Simulation summary

Substitutional W on the In site (WIn) in corundum-type In2O3 (R-3c, No. 167) (1 of 12 replaced) was studied in DFT-PBEsol, where its a-axis length equals 5.550 Å, its avg. dopant–NN distance (6 neighbors) equals 1.975 Å and its atomic volume change ΔΩ/Ω0 equals 2.231 %.
Substitutional Se on the N site (SeN) in a sheet of BN (1 of 16 replaced) was studied in DFT-PBEsol, where its a-axis length equals 2.506 Å, its separation of the outermost nuclei along the surface normal equals 1.802 Å, its avg. dopant–NN distance (3 neighbors) equals 2.050 Å and its change in the in-plane area per atom equals 0.117 %.
Experimentally, Ti2CSn (P63/mmc) has a = 3.16, c = 13.67 Å (MAX phase). Ti2CSn MAX phase was studied in DFT-PBE, where its a-axis length equals 3.175 Å and its c-axis length equals 13.77 Å.
Ga substituting for Si in orthorhombic ZnSiN2 (Pna21) (12.5% Ga) was studied in DFT-PBE, where its a-axis length equals 5.325 Å, its length of lattice vector b equals 6.337 Å, its c-axis length equals 5.101 Å, its avg. dopant–NN distance (4 neighbors) equals 1.928 Å and its atomic volume change ΔΩ/Ω0 equals 1.808 %.